Computed values

r2SCAN+rVV10 run on Fr5PaO5 (francium protactinium oxide) in C2/m finished: distance to the next valence band = 0.02 eV
DFT-r2SCAN run on AlTc3O12 in R3c finished: distance to the next valence band = 0.00 eV
r2SCAN+rVV10 run on NH4PO2N2H4 in P21/c finished: distance to the next valence band = 0.00 eV
DFT-r2SCAN run on SrZnPH in P4/nmm finished: distance to the next valence band = 0.00 eV
DFT-r2SCAN run on ZnGaON in Pmc21 finished: distance to the next valence band = 0.08 eV
r2SCAN+rVV10 run on CsH3PO3F in P21/c finished: distance to the next valence band = 0.00 eV
r2SCAN+rVV10 run on C16H12N8Zn in C2/c finished: distance to the next valence band = 0.00 eV
DFT-r2SCAN run on LiLaW2O8 (lithium lanthanum tungsten oxide) in P-1 finished: distance to the next valence band = 0.00 eV
DFT-r2SCAN run on TbErCF2 in P3m1 finished: distance to the next valence band = 0.00 eV
DFT-r2SCAN run on Y2Ag3BiS6 (yttrium silver bismuth sulfide) in C2/m finished: distance to the next valence band = 0.48 eV
DFT-r2SCAN run on RbCuZrSe2S in Cmcm finished: distance to the next valence band = 0.28 eV
DFT-r2SCAN run on Cu2ZnSiTe2S2 in C2 finished: distance to the next valence band = 0.01 eV
DFT-r2SCAN run on RbNa2NpO5 in Immm finished: distance to the next valence band = 0.17 eV
DFT-r2SCAN run on KWO2F3 in Imma finished: distance to the next valence band = 0.13 eV
DFT-r2SCAN run on K2Ga2O(PO4)2 in P-1 finished: distance to the next valence band = 0.01 eV
r2SCAN+rVV10 run on TlGeCl2F in P21/m finished: distance to the next valence band = 0.16 eV
r2SCAN+rVV10 run on KLiSeCl6 in P312 finished: distance to the next valence band = 0.23 eV
DFT-r2SCAN run on Dion–Jacobson CsBiNb2O7 finished: distance to the next valence band = 0.09 eV
DFT-r2SCAN run on CaSiO3 in Imma finished: distance to the next valence band = 0.01 eV
DFT-r2SCAN run on Rb2Al2O(BO3)2 in P21/c finished: distance to the next valence band = 0.00 eV
DFT-r2SCAN run on beta-Sm(BH4)3 finished: distance to the next valence band = 0.00 eV
r2SCAN+rVV10 run on K2Li2ThSe4 (potassium lithium thorium selenide) in C2/m finished: distance to the next valence band = 0.00 eV
r2SCAN+rVV10 run on Ag3PSe4 in I-42m finished: distance to the next valence band = 0.14 eV
DFT-r2SCAN run on Ca2YNbO6 (calcium yttrium niobium oxide) in C2/m finished: distance to the next valence band = 0.01 eV
DFT-r2SCAN run on TmP5 (thulium phosphide) in P21/m finished: distance to the next valence band = 0.22 eV
DFT-r2SCAN run on MgSi2B12 in Pnma finished: distance to the next valence band = 0.00 eV
DFT-r2SCAN run on KDySiS4 in P21 finished: distance to the next valence band = 0.02 eV
r2SCAN+rVV10 run on CsRbAg2HfSe4 in P2 finished: distance to the next valence band = 0.15 eV
DFT-r2SCAN run on Al17O21N3 in P1 finished: distance to the next valence band = 0.02 eV
DFT-r2SCAN run on wurtsalt ZnZrN2 finished: distance to the next valence band = 0.00 eV
DFT-r2SCAN run on TlLuP2S6 in P21 finished: distance to the next valence band = 0.10 eV
r2SCAN+rVV10 run on BaAl4Se7 in Pc finished: distance to the next valence band = 0.00 eV